First-principles data

| formula | symmetry | case | theory | result |
|---|---|---|---|---|
| UAt4 | C2/m | - | r2SCAN+rVV10 | average net Bader charge per U atom 1.83 e; average net Bader charge per At atom -0.46 e |
| Ba2EuCmO6 | Fm-3m | 151Eu Mössbauer spectrum | r2SCAN meta-GGA | δIS (Eu, rel. to EuF3) 4.4 mm/s |
| silver tetracyanoborate | P-43m | - | HSE06 hybrid DFT | calculated band gap 6.0 eV |
| RbHgAlF6 | P312 | - | r2SCAN shifted to the HSE06 gap | static refractive index n(0) 1.43; optical permittivity ε_opt 2.06; 589 nm refractive index 1.44; static electronic birefringence 0.037; birefringence Δn at 589 nm 0.040; Abbe number 62 |
| Cu1 Sc1 Si2 | Cmcm | - | r2SCAN meta-GGA | Bader volume averaged over Sc sites 11.4 Å³; Bader volume averaged over Cu sites 15.0 Å³; Bader volume averaged over Si sites 17.5 Å³ |
| Au1 Pu1 Rb1 Te3 | Cmcm | - | r2SCAN+rVV10 | Au-5d N(EF) per eV per Au atom 0.037; Pu-6d N(EF) per eV per Pu atom 0.023; Pu-5f N(EF) per eV per Pu atom 1.37; Te-5s N(EF) per eV per Te atom 0.001; Te-5p N(EF) per eV per Te atom 0.064 |
| Eu2 O2 Te1 | I4/mmm | 151Eu Mössbauer spectrum | r2SCAN meta-GGA | δIS (Eu, rel. to EuF3) -1.4 mm/s |
| Rh3 Ru5 | Pmm2 | - | r2SCAN meta-GGA | volume per atom 14 Å3/atom |
| Sc5CrRu6 | Immm | - | r2SCAN meta-GGA | bulk modulus B0 159 GPa |
| Mn2Au6Ga | P42/mnm | - | r2SCAN meta-GGA | average net Bader charge per Mn atom 1.05 e; average net Bader charge per Au atom -0.47 e; average net Bader charge per Ga atom 0.70 e |
| Li1 S4 Sn1 U1 | Imma | - | r2SCAN+rVV10 | local magnetic moment on U 1.68 Bohr magnetons |
| Bi1 C1 Ge1 La4 | Cmcm | - | r2SCAN meta-GGA | total DOS at the Fermi energy calculated with SOC 0.48 per eV per atom |